{"compound": "aqueous Si(GeH3)(OH)2-GeH3 + OH⁻ reaction (Si–Ge cleavage, SiGe cluster model)", "system": "microsolvated by 2 extra waters, 1 mol/L etchant, associative route", "method": "ωB97M-V/SMD//B3LYP-D4", "remark": "this method missed its lab check", "ΔE_elec of the reactant complex vs. separated reactants [kJ mol⁻¹]": -86.3, "electronic energy of the first saddle point (Si–O bond formation) measured from the separated reactants [kJ mol⁻¹]": -36.7, "ΔE_elec of the first intermediate (adduct) vs. separated reactants [kJ mol⁻¹]": -83.6, "electronic energy of the silicon–germanium bond cleavage transition state (TS2) referenced to the infinitely separated reactants [kJ mol⁻¹]": -81.4, "ΔE_elec of INT2 (bond broken, new group on the center) vs. separated reactants [kJ mol⁻¹]": -115.4, "electronic energy of the third saddle point (H transfer) relative to the separated-reactant limit [kJ mol⁻¹]": -86.2}
{"compound": "Ge-Ge bond breaking by HF in aqueous germanium etching (cluster model Ge(OH)2F-GeH3)", "system": "microsolvated by 3 extra waters, 1 mol/L etchant, associative route", "method": "ωB97M-V/SMD//B3LYP-D4", "remark": "this method missed its lab check", "ΔE_elec of the reactant complex vs. separated reactants [kJ mol⁻¹]": -29.6, "Eel(TS1) − Eel(separated reactants) for Ge–F bond formation with 2 H transfers [kJ mol⁻¹]": -5.2, "ΔE_elec of the first intermediate (adduct) vs. separated reactants [kJ mol⁻¹]": -47.3, "electronic energy of the second transition state relative to the separated reactants, Ge-Ge breaks and H transfer [kJ mol⁻¹]": 121.4, "ΔE_elec of INT2 (bond broken, new group on the center) vs. separated reactants [kJ mol⁻¹]": 118.5, "electronic energy change from the separate reactants to transition state 3 (2 hydrogen transfers) [kJ mol⁻¹]": 125.2}
{"compound": "aqueous Si(OSiH3)F2-OSiH3 + HF2⁻ reaction (Si–O cleavage, SiO2 cluster model)", "system": "A-type (associative) path, +1 explicit H2O, 1 M etchant", "method": "ωB97M-V/SMD//B3LYP-D4", "remark": "this method missed its lab check; with so few waters the separated reactants lie too high, so the etchant seems too reactive", "ΔE_elec of the reactant complex vs. separated reactants [kJ mol⁻¹]": -43.6, "electronic energy of the first saddle point (Si–F bond formation) measured from the separated reactants [kJ mol⁻¹]": -46.2, "ΔE_elec of the first intermediate (adduct) vs. separated reactants [kJ mol⁻¹]": -69.4, "electronic energy at the second saddle point (forming Si···O bond) with the separated reactants taken as zero [kJ mol⁻¹]": -44.4, "electronic energy change on forming the second intermediate (an adduct) from the isolated reactants [kJ mol⁻¹]": -55.2, "relative electronic energy of TS3 (Si-O bond breaking with 2 H transfers) vs. separated reactants [kJ mol⁻¹]": -37.0}
{"compound": "aqueous Ge(SiH3)(OH)F-SiH3 + OH⁻ reaction (Ge–Si cleavage, SiGe cluster model)", "system": "microsolvated by 3 extra waters, 1 mol/L etchant, associative route", "method": "ωB97M-V/SMD//B3LYP-D4", "remark": "this method missed its lab check", "ΔE_elec of the reactant complex vs. separated reactants [kJ mol⁻¹]": -65.8, "TS1 electronic energy relative to infinitely separated reactants (Ge-O bond forming, H transferring) [kJ mol⁻¹]": -49.6, "ΔE_elec of the first intermediate (adduct) vs. separated reactants [kJ mol⁻¹]": -90.6, "electronic energy of the germanium–silicon bond cleavage transition state (TS2) referenced to the infinitely separated reactants [kJ mol⁻¹]": -1.4, "ΔE_elec of INT2 (bond broken, new group on the center) vs. separated reactants [kJ mol⁻¹]": -2.5, "electronic energy of the third saddle point (H transfer) relative to the separated-reactant limit [kJ mol⁻¹]": 18.4}
{"compound": "aqueous cleavage of the Si-O bond of SiF-O at a corner of the prism Si6O9, on the edge between its two triangles, whose other corners bear H (a cluster model of SiO2) by acid hydrolysis with H3O⁺", "system": "microsolvated by 3 extra waters, 1 mol/L etchant, associative route", "method": "ωB97M-V/SMD//B3LYP-D4", "remark": "this method missed its lab check; probably too high, as the hydronium must stay beside the bond", "ΔE_elec of the reactant complex vs. separated reactants [kJ mol⁻¹]": -24.0, "electronic energy of the first saddle point (Si–O bond formation) measured from the separated reactants [kJ mol⁻¹]": -3.2, "ΔE_elec of the first intermediate (adduct) vs. separated reactants [kJ mol⁻¹]": -9.8, "electronic energy at the second saddle point (forming Si···O bond) with the separated reactants taken as zero [kJ mol⁻¹]": 27.7, "electronic energy change on forming the second intermediate (an adduct) from the isolated reactants [kJ mol⁻¹]": 6.8, "electronic energy of the third saddle point (H transfer) relative to the separated-reactant limit [kJ mol⁻¹]": 26.4}
{"compound": "Si–Si bond rupture in aqueous medium with HF as the etching species (silicon represented by the cluster Si(SiH3)(OH)2–SiH3)", "system": "microsolvated by 6 extra waters, 1 mol/L etchant, associative route", "method": "ωB97M-V/SMD//B3LYP-D4", "remark": "this method missed its lab check", "ΔE_elec of the reactant complex vs. separated reactants [kJ mol⁻¹]": -53.9, "electronic energy of the first saddle point (Si–F bond formation) measured from the separated reactants [kJ mol⁻¹]": -16.2, "ΔE_elec of the first intermediate (adduct) vs. separated reactants [kJ mol⁻¹]": -27.7, "ΔE_elec of INT2 (bond broken, new group on the center) vs. separated reactants [kJ mol⁻¹]": -18.3, "electronic energy of the third saddle point (H transfer) relative to the separated-reactant limit [kJ mol⁻¹]": -11.7, "ΔE_elec of the product complex vs. separated reactants [kJ mol⁻¹]": -169.8}
{"compound": "F⁻-induced Ti–O bond scission in the TiO2 model cluster Ti(OH)3-OTi(OH)3 in water", "system": "with 2 extra explicit water molecules and 1 M etchant, route where the new group first attaches to the metal", "method": "ωB97M-V/SMD//B3LYP-D4", "remark": "this method missed its lab check; includes the metal's uptake of water; the metal may hold too few waters; forms with a further bridge, which can be much lower, were left out", "ΔE_elec of the reactant complex vs. separated reactants [kJ mol⁻¹]": -83.2, "electronic energy of the first saddle point (Ti–F bond formation) measured from the separated reactants [kJ mol⁻¹]": -68.9, "ΔE_elec (separated reactants → INT, bond intact, new metal-bound group other than H2O) [kJ mol⁻¹]": -113.8, "electronic energy of the titanium–oxygen bond cleavage transition state (TS2) referenced to the infinitely separated reactants [kJ mol⁻¹]": -66.0, "ΔE_elec of the product complex vs. separated reactants [kJ mol⁻¹]": -73.7}
{"compound": "aqueous GaF2(H2O)-OGa(OH)2(H2O) + HF2⁻ reaction (Ga–O cleavage, Ga2O3 cluster model)", "system": "with 3 extra explicit water molecules and 1 M etchant, route where the new group first attaches to the metal", "method": "ωB97M-V/SMD//B3LYP-D4", "remark": "this method missed its lab check; includes the metal's uptake of water; the metal may hold too few waters; forms with a further bridge, which can be much lower, were left out", "ΔE_elec of the reactant complex vs. separated reactants [kJ mol⁻¹]": -122.2, "electronic energy of INT1 (scissile bond intact, new group other than water bound to the metal) relative to the isolated reactants [kJ mol⁻¹]": -145.0}
{"compound": "the aqueous cleavage of the Si-N bond of Si(NH2)(OH)2-NH2 (a cluster model of silicon nitride) by HF2⁻ with NH4⁺", "system": "3 further explicit waters, etchant at 1 mol/L, its parts already together, associative path", "method": "ωB97M-V/SMD//B3LYP-D4", "remark": "this method missed its lab check", "ΔE_elec of the reactant complex vs. separated reactants [kJ mol⁻¹]": -71.2, "electronic energy of the first saddle point (Si–F bond formation) measured from the separated reactants [kJ mol⁻¹]": -53.7, "ΔE_elec of the intermediate (adduct) vs. separated reactants [kJ mol⁻¹]": -118.4, "electronic energy of the silicon–nitrogen bond cleavage transition state (TS2) referenced to the infinitely separated reactants [kJ mol⁻¹]": -87.6, "ΔE_elec of the product complex vs. separated reactants [kJ mol⁻¹]": -114.7}
{"compound": "Ga-O bond-breaking reaction in wet etching of Ga silicate by aqueous H3PO4 (cluster model Ga(OH)2(H2O)-OSi(OH)3)", "system": "with 3 extra explicit water molecules and 1 M etchant, route where the new group first attaches to the metal", "method": "ωB97M-V/SMD//B3LYP-D4", "remark": "this method missed its lab check; includes the metal's uptake of water; the metal may hold too few waters; forms with a further bridge, which can be much lower, were left out", "ΔE_elec of the reactant complex vs. separated reactants [kJ mol⁻¹]": -110.2, "TS1 electronic energy relative to infinitely separated reactants (Ga-O bond forming, H transferring) [kJ mol⁻¹]": -73.4, "electronic energy of INT1 (scissile bond intact, new group other than water bound to the metal) relative to the isolated reactants [kJ mol⁻¹]": -88.1, "electronic energy of the second saddle point (H transfer) relative to the separated-reactant asymptote [kJ mol⁻¹]": -74.2, "electronic energy of the second intermediate (bond intact, new non-water ligand on the metal) relative to separated reactants [kJ mol⁻¹]": -135.1, "electronic energy of the third saddle point (H transfer) relative to the separated-reactant limit [kJ mol⁻¹]": -110.6}
{"compound": "Si-H bond cleavage in Si(SiH3)3-H (Si cluster model) by aqueous F⁻", "system": "microsolvated by 4 extra waters, 1 mol/L etchant, associative route", "method": "ωB97M-V/SMD//B3LYP-D4", "remark": "this method missed its lab check", "ΔE_elec of the reactant complex vs. separated reactants [kJ mol⁻¹]": -34.5, "electronic energy of the first saddle point (Si–F bond formation) measured from the separated reactants [kJ mol⁻¹]": -1.5, "ΔE_elec of the intermediate (adduct) vs. separated reactants [kJ mol⁻¹]": -4.5, "electronic energy of TS2 (Si–H bond cleavage and H transfer) relative to separated reactants [kJ mol⁻¹]": 80.3, "ΔE_elec of the product complex vs. separated reactants [kJ mol⁻¹]": -38.8}
{"compound": "aqueous cleavage of the Si-O bond of Si(OH)2-O in the ring Si(OH)2O(SiH2O)4 (a cluster model of SiO2) by HF with HCl", "system": "reactants plus 3 explicit H2O, preformed etchant complex conc. 1 M, associative mechanism", "method": "ωB97M-V/SMD//B3LYP-D4", "remark": "this method missed its lab check", "ΔE_elec of the reactant complex vs. separated reactants [kJ mol⁻¹]": -53.6, "TS1 electronic energy relative to infinitely separated reactants (Si-F bond forming, H transferring) [kJ mol⁻¹]": -20.8, "ΔE_elec of the first intermediate (adduct) vs. separated reactants [kJ mol⁻¹]": -40.7, "electronic energy of the second saddle point (H transfer) relative to the separated-reactant asymptote [kJ mol⁻¹]": -35.9, "electronic energy change on forming the second intermediate (an adduct) from the isolated reactants [kJ mol⁻¹]": -41.7, "electronic energy change from the separated reactants to transition state 3 (Si-O bond dissociation) [kJ mol⁻¹]": -36.6}
{"compound": "Si-O bond-breaking step in wet etching of Ga silicate by aqueous HF2⁻ (cluster model SiF3-OGa(OH)2(H2O))", "system": "microsolvated by 3 extra waters, 1 mol/L etchant, associative route", "method": "ωB97M-V/SMD//B3LYP-D4", "remark": "this method missed its lab check; includes the metal's uptake of water; the metal may hold too few waters; forms with a further bridge, which can be much lower, were left out", "ΔE_elec of the reactant complex vs. separated reactants [kJ mol⁻¹]": -69.7, "TS1 electronic energy relative to infinitely separated reactants (Si-F bond forming, H transferring) [kJ mol⁻¹]": -72.1, "ΔE_elec of the first intermediate (adduct) vs. separated reactants [kJ mol⁻¹]": -109.0, "electronic energy of TS2 (2 H transfers) relative to the separated reactants [kJ mol⁻¹]": -94.4, "electronic energy change on forming the second intermediate (an adduct) from the isolated reactants [kJ mol⁻¹]": -99.0, "ΔEel of TS3 relative to the separated reactants, Si-F formation and a single H transfer [kJ mol⁻¹]": -91.1}
{"compound": "the aqueous cleavage of the Si-Si bond of SiH(SiH3)2-SiH3 (a cluster model of silicon) by HF", "system": "no further explicit waters, etchant at 1 mol/L, direct path with no adduct", "method": "ωB97M-V/SMD//B3LYP-D4", "remark": "this method missed its lab check", "ΔE_elec of the reactant complex vs. separated reactants [kJ mol⁻¹]": -8.4, "electronic energy of the transition state relative to the separated reactants (Si-F forms, Si-Si breaks and H transfer) [kJ/mol]": 160.3, "ΔE_elec of the product complex vs. separated reactants [kJ mol⁻¹]": -95.4}
{"compound": "F⁻-induced Si–N bond scission in the SiCN model cluster SiF3-NHCH3 in water", "system": "microsolvated by 3 extra waters, 1 mol/L etchant, associative route", "method": "ωB97M-V/SMD//B3LYP-D4", "remark": "this method missed its lab check", "ΔE_elec of the reactant complex vs. separated reactants [kJ mol⁻¹]": -31.0, "ΔE_elec of the first intermediate (adduct) vs. separated reactants [kJ mol⁻¹]": -98.5, "electronic energy at the second saddle point (forming Si···O bond) with the separated reactants taken as zero [kJ mol⁻¹]": -68.0, "electronic energy change on forming the second intermediate (an adduct) from the isolated reactants [kJ mol⁻¹]": -71.7, "electronic energy change from the separate reactants to transition state 3 (3 hydrogen transfers) [kJ mol⁻¹]": -67.2, "electronic energy of the third intermediate (an adduct) with respect to the isolated reactants [kJ mol⁻¹]": -170.7}
{"compound": "aqueous Si(OH)3-OSi(OH)2F + HF2⁻ reaction (Si–O cleavage, SiO2 cluster model)", "system": "microsolvated by 3 extra waters, 1 mol/L etchant, associative route", "method": "ωB97M-V/SMD//B3LYP-D4", "remark": "this method missed its lab check", "ΔE_elec of the reactant complex vs. separated reactants [kJ mol⁻¹]": -86.8, "electronic energy of the first saddle point (Si–F bond formation) measured from the separated reactants [kJ mol⁻¹]": -44.7, "ΔE_elec of the intermediate (adduct) vs. separated reactants [kJ mol⁻¹]": -68.3, "electronic energy ΔEel of the second TS (H transfer with rupture of the Si–O bond) referenced to the infinitely separated reactants [kJ mol⁻¹]": -54.6, "ΔE_elec of the product complex vs. separated reactants [kJ mol⁻¹]": -80.7}